amorphous GeO2, reaction Ge-O + NH3 → Ge-NH2 + H-O of one molecule with one Ge-O bond, at one 1.77 Å bond picked as typical, with the attacked Ge bonded to 4 O, and the leaving O to 2 Ge at an angle of 113° to the bond by r2SCAN on r2SCAN+rVV10 geometries (remark: barely checked against measurements; a learned potential made the glass; other bonds change too; probably about 0.2 eV too low, to judge by coupled cluster on molecules; includes the molecule's move from another atom, where it may react more easily; the attacked bond doesn't fully break) → energy barrier relative to the most stable pre-reaction complex at the bond 2.16 eV
bare AlN(11-20), reaction B(C2H5)3(g) → B(C2H5)2* + C2H5* (dissociative adsorption; B(C2H5)2 goes to the N atom and C2H5 to the Al atom) at two bonded surface atoms (bare Al and bare N), calculated in a cell of 1.07 square nanometers by r2SCAN+rVV10 (remark: this method missed its lab check on barriers) → E_act (adsorbed reactants → TS) 0.51 eV, ETS relative to the separated reactants -1.71 eV, reverse activation barrier Ea,r 0.40 eV
(111) surface of germanium with every outermost atom terminated by a single fluorine atom, etch step (*Ge)2GeF2 + H2O(g) → (*Ge)GeF2(OH) + *GeH (H2O breaking the Ge-Ge back bond; once the site has reacted with 1 F2), computational cell spanning 1.25 nm² in the surface plane by rev-vdW-DF2//r2SCAN+rVV10 (remark: r2SCAN+rVV10 missed its lab check on barriers; an adsorbed atom starts beneath the surface) → E_act (adsorbed reactants → TS) 1.21 eV, barrier height relative to the separated reactants 0.63 eV, backward barrier 0.37 eV
OH-terminated SiO2(101) (α-cristobalite, single silanols, 4.9 OH nm⁻²), etch step (*O)SiCl3 + Cl2(g) → *OCl + SiCl4(g) (Cl2 breaking the last Si-O back bond; once the site has reacted with 2 HCl), computational cell spanning 1.63 nm² in the surface plane by HSE06-D3(BJ)//r2SCAN+rVV10 (remark: r2SCAN+rVV10 missed its lab check on barriers; a lower path may exist) → E_act (adsorbed reactants → TS) 3.03 eV, barrier height relative to the separated reactants 2.74 eV, activation energy of the reverse reaction starting from the adsorbed products 1.57 eV, overall energy barrier (largest increase from any state to a subsequent one, including desorption) 3.03 eV
(10-10)-oriented β-Si3N4 covered by NH2 and NH species at respective areal densities of 4.5 and 4.5 per nm², etch step (*N)3SiF + HF(g) → (*N)2SiF2 + *NH (HF breaking the Si-N back bond), computational cell spanning 1.32 nm² in the surface plane by HSE06-D3(BJ)//r2SCAN+rVV10 with a ωB97M-V cluster correction (remark: r2SCAN+rVV10 missed its lab check on barriers; a higher saddle may lie on the way) → E_act (adsorbed reactants → TS) 2.00 eV, barrier height relative to the separated reactants 1.09 eV, backward barrier 1.45 eV
LiF(100) facet, ligand transfer F* + AlF(CH3)2 → CH3* + AlF2(CH3), which hands CH3 to a top Li atom (originally bonded to 5 F), simulation cell with a 1.18 nm² cross-section parallel to the surface by ωB97M-V//r2SCAN+rVV10 (remark: r2SCAN+rVV10 missed its lab check on barriers; no saddle was found) → E(TS) − E(adsorbed state) 3.09 eV
diamond (111) (H-terminated apart from the reacting site), reaction SiH2(g) → SiH2* (addition to dangling bonds; the Si atom bridges the two sites) at two neighbouring top atoms (bare C and bare C), cell cross-section 0.88 nm² parallel to the surface by r2SCAN+rVV10 (remark: this method missed its lab check on barriers; a lower path may exist; a spin crossing wasn't calculated) → barrier height referenced to the adsorbed state 0.09 eV, reverse activation barrier Ea(rev) 1.38 eV
amorphous Ta2O5 with an OH coverage of 4.7 nm⁻², etch step *Ta + *OH + HCl(g) → *Ta-Cl + H2O(g) (HCl turning OH into H2O), simulation cell with a 1.27 nm² cross-section parallel to the surface by rev-vdW-DF2//r2SCAN+rVV10 (remark: not checked against measurements; a barrierless path may exist; a higher saddle may lie on the way; one patch of a glass that a learned potential made; the saddle covers only a later part of the step; the surface is metastable, as it has a lower form) → ΔE‡ relative to the initial state 0.37 eV, TS energy relative to separated reactants -0.43 eV
La2Si2O7 with an amorphous structure, reaction Si-O + NH3 → Si-NH2 + H-O of one molecule with one Si-O bond, mean of representative bonds, n = 2 by r2SCAN on r2SCAN+rVV10 geometries (remark: barely checked against measurements; a learned potential made the glass; probably about 0.2 eV too low, to judge by coupled cluster on molecules; the search is unsure in glasses with a metal; at some sites the attacked bond doesn't fully break; a higher saddle may lie on the way; includes the molecule's move from another atom, where it may react more easily) → energy barrier relative to the most stable pre-reaction complex at the bond 1.84 eV
hydrogen-terminated InN(000-1) surface, reaction GaH(g) + H* → GaH2* (insertion in a surface bond) at a surface N atom, 0.75 ML H coverage, 1.30 nm² surface cell by RPBE//r2SCAN+rVV10 (remark: not checked against measurements) → barrier height referenced to the adsorbed state 1.20 eV, transition state energy with respect to the isolated reactants 0.30 eV, reverse activation barrier Ea(rev) 1.07 eV
bare (111) facet of bixbyite-structured In2O3, ligand transfer O* + SOF2 → O-SOF* + F*, which hands F to a top In atom (originally bonded to 5 O), simulation cell with a 1.78 nm² cross-section parallel to the surface by rev-vdW-DF2//r2SCAN+rVV10 (remark: not checked against measurements; a higher saddle may lie on the way; a ligand has nearly transferred in the adsorbed state) → E(TS) − E(adsorbed state) 0.88 eV, Ea,overall (largest rise from any state to a later one) 0.88 eV
Si(111) with a monolayer of hydrogen (one H bound to each top Si), reaction Si-H* + SiH3(NiPr2) → Si-SiH3* + HNiPr2 (ligand exchange on a hydrogen-ended surface), calculated in a cell of 1.15 square nanometers by RPBE//r2SCAN+rVV10 (remark: not checked against measurements; a lower path may exist) → activation barrier (largest energy increase from a minimum to a saddle) 1.31 eV, reverse barrier, largest rise from a minimum to a saddle 1.36 eV
zinc blende ZnS(110), unpassivated, etch step (*Br)(*SH)2ZnBr → the surface without it + ZnBr2(g) (ZnBr2 leaving; once the site has reacted with 2 HBr), simulation cell with a 1.22 nm² cross-section parallel to the surface by RPBE//r2SCAN+rVV10 (remark: not checked against measurements; no saddle was found) → activation barrier 0.15 eV
bare GaP(110), etch step (*Br)2(*PH)GaBr → the surface without it + GaBr3(g) (GaBr3 leaving; once the site has reacted with 3 HBr), 1.25 nm² cell by r2SCAN+rVV10 (remark: not checked against measurements; no saddle was found) → activation barrier 1.59 eV
hydroxylated α-Al2O3(0001) with 15.3 bridging OH/nm², reaction O-AlMeCl* + O3 → O-AlCl(CH2-OOOH)* (oxidant's insertion; following O-H* + AlMe2Cl → O-AlMeCl* + CH4; the grafted Al is bonded to one O and two OH of the surface), cell cross-section 1.37 nm² parallel to the surface by RPBE//r2SCAN+rVV10 (remark: not checked against measurements; a barrierless path may exist; one determinant describes ozone poorly) → barrier height referenced to the adsorbed state 0.56 eV, transition state energy with respect to the isolated reactants 0.66 eV, reverse activation barrier Ea(rev) 2.02 eV, Ea,overall (largest energy increase from any state to a later one) 0.66 eV
hydroxylated ZnO (wurtzite) (0001), 5.6 bridging OH/nm^2, reaction O-H* + O-InMe2* → (O)2InMe* + CH4 (later ligand exchange; following O-H* + InMe3 → O-InMe2* + CH4; the grafted In is bonded to one O and one OH of the surface), cell cross-section 1.08 nm² parallel to the surface by r2SCAN+rVV10 (remark: this method missed its lab check on barriers; may be largely strain; the polar slab has an unscreened field) → activation barrier relative to an intermediate 0.88 eV, barrier for the back reaction out of an intermediate 0.83 eV
bare β-Ga2O3(010) slab, etch step CF3I(g) → CF3 (on 1 O) + I (on 2 Ga), with the surface's Ga-O formed, and Ga-O and Ga-O parted (CF3I breaking its C-I bond), computational cell spanning 1.37 nm² in the surface plane by r2SCAN+rVV10 (remark: not checked against measurements; the surface is metastable, as it has a lower form) → E_act (adsorbed reactants → TS) 1.51 eV, barrier height relative to the separated reactants 0.53 eV, backward barrier 3.84 eV
α-AlF3(01-12) plus one AlF3 unit, ligand transfer F* + SnCl4 → Cl* + SnFCl3, which hands Cl to the added Al atom (originally bonded to 5 F), simulation cell with a 1.92 nm² cross-section parallel to the surface by ωB97M-V//r2SCAN+rVV10 (remark: r2SCAN+rVV10 missed its lab check on barriers; a lower path may exist) → E(TS) − E(adsorbed state) 1.87 eV, TS energy relative to separated reactants 0.46 eV, activation energy of the reverse reaction, measured from the adsorbed products 1.78 eV, overall barrier including desorption (largest rise from any state to a later one) 2.05 eV
dimerized Si0.5Ge0.5(100)-(2×1) with all dimer atoms singly capped by chlorine, etch step (*Ge)GeCl3 → *GeCl + GeCl2(g) (GeCl2 leaving; once the site has reacted with 2 HCl), at the Ge initially bonded to Cl at 2.15, 2.15 and 2.16 Å and to Ge at 2.49 Å, breaking its 2.15 Å and 2.49 Å bonds, 1.22 nm² cell by HSE06-D3(BJ)//r2SCAN+rVV10 (remark: r2SCAN+rVV10 missed its lab check on barriers; includes the strain of a crowded layer; one random arrangement of the alloy) → energy barrier 1.06 eV
otherwise H-covered Si(001)-2×1, with one P atom just under the site, reaction SiH2Cl2(g) → SiH2Cl* + Cl* (dissociative adsorption) at the two atoms of one dimer (bare Si and bare Si), 2.36 nm² cell by HSE06-D3(BJ)//r2SCAN+rVV10 (remark: r2SCAN+rVV10 missed its lab check on barriers; a lower path may exist; its electronic state is in doubt) → barrier height referenced to the adsorbed state 0.25 eV, Ea,overall (largest energy increase from any state to a later one) 0.25 eV
MgF2(110), ligand transfer F* + AlCl2(CH3) → Cl* + AlFCl(CH3), which hands Cl to a top Mg atom (originally bonded to 5 F), 1.58 nm² cell by HSE06-D3(BJ)//r2SCAN+rVV10 (remark: r2SCAN+rVV10 missed its lab check on barriers; no saddle was found; the ligand ends on another atom) → E(TS) − E(adsorbed state) 2.37 eV
4H-SiC(0001), with one H on each top Si atom, etch step (*C)3Si• + BCl3(g) → (*C)3SiCl + BCl2(g) (the dangling bond taking Cl from BCl3), 0.98 nm² cell by rev-vdW-DF2//r2SCAN+rVV10 (remark: r2SCAN+rVV10 missed its lab check on barriers; on the hexagonally stacked one of this polytype's two terraces; semilocal DFT tends to lower or remove radicals' barriers) → E_act (adsorbed reactants → TS) 0.55 eV, barrier height relative to the separated reactants 0.24 eV, activation energy of the reverse reaction starting from the adsorbed products 0.19 eV, overall energy barrier (largest increase from any state to a subsequent one, including desorption) 0.61 eV
As2Se3 with an amorphous structure, reaction Se-Se + HCl → Se-Cl + H-Se of one molecule with one Se-Se bond, at the bond with the lowest TS energy found by rev-vdW-DF2 on r2SCAN+rVV10 geometries (remark: barely checked against measurements; a learned potential made the glass; probably about 0.2 eV too low, to judge by coupled cluster on molecules) → energy barrier relative to the most stable pre-reaction complex at the bond 0.38 eV
hydroxylated rutile SnO2 (110) surface with terminal and bridging OH densities of 4.7 and 4.7 nm⁻² respectively, reaction O-H* + Sn(NEtMe)4 → O-Sn(NEtMe)3* + HNEtMe (first ligand exchange), cell cross-section 1.29 nm² parallel to the surface by RPBE//r2SCAN+rVV10 (remark: r2SCAN+rVV10 missed its lab check on barriers; a barrierless path may exist; a lower path may exist; crowded by its periodic images; other bonds change too; sensitive to the slab's thickness) → barrier height referenced to the adsorbed state 0.06 eV, transition state energy with respect to the isolated reactants 0.82 eV, reverse reaction barrier relative to the adsorbed product state 0.38 eV
β-ZrF4(-111), ligand transfer F* + AlCl(CH3)2 → CH3* + AlFCl(CH3), which hands CH3 to a top Zr atom (originally bonded to 6 F), 1.80 nm² cell by rev-vdW-DF2//r2SCAN+rVV10 (remark: r2SCAN+rVV10 missed its lab check on barriers; a higher saddle may lie on the way; a lower path may exist; the barrier may be largely the molecule's release from another site) → E(TS) − E(adsorbed state) 0.58 eV, TS energy relative to separated reactants -0.45 eV, activation energy of the reverse reaction, measured from the adsorbed products 0.45 eV